First-principles data

When Zr3PdZn2 (space group P4/mmm) is calculated with r²SCAN, the length of lattice vector a is 3.332 angstrom, the unit cell dimension c is 9.940 angstrom, the volumetric mass density is 7.685 g/cm3, the mean nearest-neighbour (NN) spacing is 2.878 angstrom and the closest atom–atom distance is 2.873 angstrom.